{"compound": "Li2AuBr", "space_group": "Fm-3m", "method": "HSE06", "calculated smallest direct gap [eV]": 0.642}